{"compound": "3C-SiC", "space_group": "F-43m", "system": "interstitial N, neutral, 1 unpaired electron", "method": "HSE06 (partly with r²SCAN force constants) + T-matrix and Boltzmann transport", "remark": "the same calculation in r2SCAN missed its lab check; leaves out scattering by the defect's spin or reorientation; may not be converged in the phonon mesh; from a small supercell, whose images affect the defect strongly", "lattice thermal conductivity (LTC) with 1 × 10^17 defects/cm^3 at room temperature [W/m·K]": 539, "phonon thermal conductivity at room temperature and a defect density of 1 × 10¹⁸ cm⁻³ [W/m·K]": 523, "lattice thermal conductivity at room temperature for a defect concentration of 1 × 10¹⁹ cm⁻³ [W/m·K]": 431, "lattice contribution to the thermal conductivity at room temperature with 1 × 10²⁰ defects per cm³ [W/m·K]": 246, "phonon heat conductivity for 1 × 10²¹ defects per cubic centimeter at room temperature [W/m·K]": 104}